SOGGA predicts that Bi_As in BaPtAs2O8 in C2/m (1 out of 6) (remark: doubtful: it includes the strain energy of another functional's geometry) has a substitution energy of 2.7 eV. PET-MAD-S 1.6 (machine-learned potential) predicts that Mg2Zn4S5N in Cm (close pair) has an interaction energy of the pair (negative for attraction) of 0.445 eV.